{"compound": "H loss from SiH3CH3* to give SiH2CH3* and H* on the Si-terminated (111) facet of CoSi2 already carrying 9.9 Cl adatoms per nm²", "system": "1.12 nm² cell", "method": "harmonic transition-state theory on rev-vdW-DF2", "remark": "this method missed its lab check on clean surfaces' barriers; the layer has a lower arrangement that the search missed; the surface itself rearranges; the layer rearranges into a higher form than its reference, and a lower one may exist; may include a further rebuilding of the surface", "log10 of the reactive sticking probability at 300 °C, assuming no blocking by the layer": -21.9}
{"compound": "elementary step Al(CH3)2Cl* → Al(CH3)Cl* + CH3* on Al3Sc(111) (Al/Sc termination) precovered with 5.2 I per nm²", "system": "1.16 nm² cell", "method": "harmonic transition-state theory on rev-vdW-DF2", "remark": "this method missed its lab check on clean surfaces' barriers; the layer rearranges into a higher form than its reference, and a lower one may exist; any barrier to entering the layer is left out; may be too fast, as any rise to the separated fragments isn't counted", "log10 of the reactive sticking probability at 300 °C, assuming no blocking by the layer": -5.4}